[r2SCAN] Pt3Ga2Al3Si (No. 156): density = 9.10 g/cm³, energy above competing phases = 11 meV/atom, cohesive energy = 5.04 eV/atom, states at Fermi level = 0.34 per eV per atom
[PBE] ScNi2 (No. 227): density = 6.52 g/cm³, energy above competing phases = -65 meV/atom, cohesive energy = 5.07 eV/atom, states at Fermi level = 0.70 per eV per atom
[r2SCAN] Ca3Au3BiAs2 (No. 189): density = 8.65 g/cm³, energy above competing phases = 64 meV/atom, cohesive energy = 3.60 eV/atom, states at Fermi level = 0.18 per eV per atom
[r2SCAN] Li2Ti3Ag4Cd (No. 123): density = 6.95 g/cm³, energy above competing phases = 54 meV/atom, cohesive energy = 3.04 eV/atom, states at Fermi level = 0.54 per eV per atom
[r2SCAN] HgZr(AsO4)2 (No. 12): density = 4.98 g/cm³, energy above competing phases = -2 meV/atom, cohesive energy = 4.69 eV/atom
[r2SCAN+rVV10] K4HgP2 (No. 166): density = 2.84 g/cm³, energy above competing phases = -52 meV/atom, cohesive energy = 2.13 eV/atom
[r2SCAN] Cu3AsS4 (Pmn21): density = 4.52 g/cm³, energy above competing phases = 24 meV/atom, cohesive energy = 3.58 eV/atom [experiment: density = 4.45 g/cm³ (enargite, specific gravity)]
[PBE] LiMgPd2Sb2 (No. 115): density = 6.51 g/cm³, energy above competing phases = 22 meV/atom, cohesive energy = 3.23 eV/atom, states at Fermi level = 0.50 per eV per atom
[r2SCAN] ScGaH (No. 63): density = 4.81 g/cm³, energy above competing phases = 57 meV/atom, cohesive energy = 3.70 eV/atom, states at Fermi level = 0.31 per eV per atom
[vdW-DF-cx] GaS (gallium(II) sulfide) (No. 166): density = 3.91 g/cm³, energy above competing phases = 6 meV/atom [experiment: GaS (P63/mmc): density = 3.86 g/cm³ (298 K)]
[r2SCAN+D4] HfPtGe (No. 62): density = 14.80 g/cm³, energy above competing phases = 93 meV/atom, states at Fermi level = 0.05 per eV per atom
[r2SCAN] Mg5ScAl7Si5N18 (P1): density = 3.22 g/cm³, energy above competing phases = 28 meV/atom, cohesive energy = 5.58 eV/atom
[r2SCAN] K4BaBi2 (No. 160): density = 3.86 g/cm³, cohesive energy = 2.09 eV/atom
[r2SCAN] RaBaCu4As4 (No. 123): density = 7.17 g/cm³, energy above competing phases = 1 meV/atom, cohesive energy = 3.64 eV/atom, states at Fermi level = 0.44 per eV per atom
[PBEsol] TcPtB (No. 164): density = 14.24 g/cm³, states at Fermi level = 0.88 per eV per atom
[r2SCAN+rVV10] PtSi2P2 (No. 9): density = 6.11 g/cm³, cohesive energy = 5.08 eV/atom
[r2SCAN] FeB-type hafnium monoboride (No. 62): density = 12.17 g/cm³, energy above competing phases = 14 meV/atom, cohesive energy = 7.07 eV/atom, states at Fermi level = 0.37 per eV per atom [experiment: density = 12.19 g/cm³ (orthorhombic)]
[r2SCAN] Zr2TiNbSb2 (No. 115): density = 7.56 g/cm³, cohesive energy = 5.28 eV/atom, states at Fermi level = 0.597 per eV per atom
[r2SCAN] Pd3Cd (I4/mmm): density = 11.29 g/cm³, energy above competing phases = -15 meV/atom, cohesive energy = 3.64 eV/atom, states at Fermi level = 0.54 per eV per atom
[r2SCAN+rVV10] CsSrI3 (cesium strontium iodide) (No. 167): density = 4.02 g/cm³, cohesive energy = 3.30 eV/atom [experiment: CsSrI3 (Cmcm): density = 4.25 g/cm³ (single crystal, Eu-doped)]
[r2SCAN+rVV10] SrSbSeF (No. 129): density = 5.35 g/cm³, energy above competing phases = 23 meV/atom, cohesive energy = 4.31 eV/atom, states at Fermi level = 0.04 per eV per atom
[r2SCAN] Na6Li2Hg (No. 139): density = 2.14 g/cm³, energy above competing phases = 17 meV/atom, cohesive energy = 1.21 eV/atom, states at Fermi level = 0.41 per eV per atom
[r2SCAN] Rh2Te (No. 225): density = 10.21 g/cm³, cohesive energy = 4.60 eV/atom, states at Fermi level = 0.808 per eV per atom
[r2SCAN+rVV10] ZnGa2SiP4 (No. 121): density = 3.81 g/cm³, energy above competing phases = 1 meV/atom, cohesive energy = 3.80 eV/atom